Computed values

compound & case & theory & remark & mean initial-state chemical shift in O 1s binding energy with respect to the same sites in the defect-free host [eV] \\
\hline
amorphous oxide of Ga and Zn in the atomic ratio 2:1 & 12 non-hydroxyl O atoms (those within 4 Å of the defect) at interstitial H (charge -1; as a hydroxyl; nearest metals Zn at 2.3 Å, Ga at 2.4 Å, Ga at 2.5 Å, Ga at 2.7 Å and Ga at 2.8 Å) & DFT (r2SCAN) & not checked against measurements; a learned potential made the glass; metals trap two of the electrons; includes a lasting rearrangement of the glass; without the cell's charged background, about 0.2 eV higher per unit of positive charge & 0.09 \\
amorphous In-Ga-Zn-O (In:Ga:Zn = 10:1:1) & 12 O atoms (those within 4 Å of the defect) at an O vacancy (charge 0; the missing O was bonded to 2 Ga and 1 Zn; nearest metals Ga at 1.5 Å, Ga at 1.7 Å, Zn at 2.1 Å, Ga at 3.2 Å and In at 3.5 Å) & DFT (r2SCAN) & not checked against measurements; a learned potential made the glass; it may ionize in a larger cell & -0.04 \\
amorphous In-Ga-Zn-O (In:Ga:Zn = 1:1:4) & 11 non-hydroxyl O atoms (those within 4 Å of the defect) at interstitial H (charge +1; as a hydroxyl; nearest metals Zn at 2.4 Å, In at 2.5 Å, Zn at 2.5 Å, In at 2.6 Å and Zn at 2.7 Å) & DFT (r2SCAN) & not checked against measurements; a learned potential made the glass; includes a lasting rearrangement of the glass; without the cell's charged background, about 0.2 eV higher per unit of positive charge & 0.04 \\
amorphous oxide of In and Zn in the atomic ratio 5:1 & 12 O atoms (those within 4 Å of the defect) at interstitial H (charge -1; as H on metal; nearest metals In at 1.8 Å, In at 1.9 Å, Zn at 2.2 Å, Zn at 3.5 Å and In at 3.5 Å) & DFT (r2SCAN) & not checked against measurements; a learned potential made the glass; usually not the lowest form at this charge; without the cell's charged background, about 0.2 eV higher per unit of positive charge & -0.05 \\
amorphous In-Ga oxide (In:Ga = 1:5) & 11 O atoms (those within 4 Å of the defect) at interstitial H (charge -1; as H on metal; nearest metals Ga at 1.6 Å, In at 2.3 Å, Ga at 3.0 Å, In at 3.1 Å and Ga at 3.2 Å) & DFT (r2SCAN) & not checked against measurements; a learned potential made the glass; usually not the lowest form at this charge; without the cell's charged background, about 0.2 eV higher per unit of positive charge & -0.09 \\
amorphous In-Ga-Zn-O (In:Ga:Zn = 2:1:3) & 11 non-hydroxyl O atoms (those within 4 Å of the defect) at interstitial H (charge -1; as a hydroxyl; nearest metals Zn at 2.4 Å, Ga at 2.5 Å, Ga at 2.5 Å, Ga at 2.6 Å and Zn at 3.3 Å) & DFT (r2SCAN) & not checked against measurements; a learned potential made the glass; metals trap two of the electrons, and in HSE06 such forms are almost never as stable as charge +1; includes a lasting rearrangement of the glass; without the cell's charged background, about 0.2 eV higher per unit of positive charge & -0.07 \\
amorphous In-Ga-Zn oxide (In:Ga:Zn = 3:1:1) & 21 O atoms (those within 4 Å of the defect) at an O vacancy with one H 3.9 Å away (charge +1; as H on metal; the missing O was bonded to 1 In and 3 Zn; the metals nearest to the vacant site are Zn at 2.0 Å, Zn at 2.1 Å, Zn at 2.4 Å, In at 2.5 Å and In at 3.0 Å) & DFT (r2SCAN) & not checked against measurements; a learned potential made the glass; without the cell's charged background, about 0.2 eV higher per unit of positive charge & 0.17 \\
amorphous In-Ga-Zn-O (In:Ga:Zn = 3:2:1) & 12 O atoms (those within 4 Å of the defect) at interstitial H (charge -1; as H on metal; nearest metals In at 1.8 Å, Zn at 2.1 Å, Ga at 2.7 Å, Zn at 3.1 Å and Ga at 3.5 Å) & DFT (r2SCAN) & not checked against measurements; a learned potential made the glass; usually not the lowest form at this charge; without the cell's charged background, about 0.2 eV higher per unit of positive charge & -0.18 \\
amorphous oxide of In and Zn in the atomic ratio 1:1 & 17 O atoms (those within 4 Å of the defect) at an O vacancy holding two H (charge 0; as two H on metals; the missing O was bonded to 3 In; nearest metals In at 1.9 Å, In at 2.3 Å, In at 2.4 Å, Zn at 3.2 Å and Zn at 3.3 Å) & DFT (r2SCAN) & not checked against measurements; a learned potential made the glass; includes a lasting rearrangement of the glass & -0.16 \\
amorphous In-Ga-Zn oxide (In:Ga:Zn = 2:1:1) & 13 non-hydroxyl O atoms (those within 4 Å of the defect) at interstitial H (charge -1; as a hydroxyl; nearest metals Ga at 2.4 Å, In at 2.5 Å, Ga at 2.7 Å, Zn at 2.7 Å and In at 2.7 Å) & DFT (r2SCAN) & not checked against measurements; a learned potential made the glass; metals trap two of the electrons, and in HSE06 such forms are almost never as stable as charge +1; includes a lasting rearrangement of the glass; without the cell's charged background, about 0.2 eV higher per unit of positive charge & -0.05 \\
amorphous In-Ga-Zn-O (In:Ga:Zn = 1:4:1) & 20 non-hydroxyl O atoms (those within 4 Å of the defect) at an O vacancy holding two H (charge +2; as one H on metal and a hydroxyl; the missing O was bonded to 1 In, 1 Ga and 1 Zn; nearest metals Ga at 2.0 Å, In at 2.2 Å, Zn at 2.2 Å, Ga at 3.2 Å and Ga at 3.8 Å) & DFT (r2SCAN) & not checked against measurements; a learned potential made the glass; without the cell's charged background, about 0.2 eV higher per unit of positive charge & 0.13 \\
amorphous oxide of In and Zn in the atomic ratio 1:2 & 11 O atoms (those within 4 Å of the defect) at an O vacancy (charge 0; the missing O was bonded to 1 In and 3 Zn; nearest metals Zn at 1.6 Å, In at 1.6 Å, Zn at 2.2 Å, Zn at 2.8 Å and In at 3.3 Å) & DFT (r2SCAN) & not checked against measurements; a learned potential made the glass; it may ionize in a larger cell & -0.03 \\
amorphous oxide of In and Ga in the atomic ratio 1:1 & 12 O atoms (those within 4 Å of the defect) at an O vacancy (charge 0; the missing O was bonded to 3 Ga; nearest metals Ga at 1.5 Å, Ga at 1.6 Å, Ga at 2.4 Å, In at 3.4 Å and Ga at 3.4 Å) & DFT (r2SCAN) & not checked against measurements; a learned potential made the glass & 0.00 \\
amorphous In-Ga-Zn-O (In:Ga:Zn = 1:2:1) & 15 O atoms (those within 4 Å of the defect) at an O vacancy holding two H (charge 0; as two H on metals; the missing O was bonded to 2 Ga and 1 Zn; nearest metals Zn at 1.7 Å, Ga at 1.9 Å, Ga at 2.1 Å, Ga at 3.1 Å and Zn at 3.3 Å) & DFT (r2SCAN) & not checked against measurements; a learned potential made the glass & 0.02 \\